Calculated properties

* SnS, two-dimensional (2D) nanosheet: DFT-r2SCAN electron affinity 3.09 eV